First-principles data

| Crystal | Symmetry | Method | Mean atomic volume [Å³ per atom] |
|---|---|---|---|
| tetragonal La2CuAu3Zn4 | P-4m2 | DFT-r2SCAN | 20 |
| orthorhombic Ba4Au3In | Pmm2 | DFT-r2SCAN | 35 |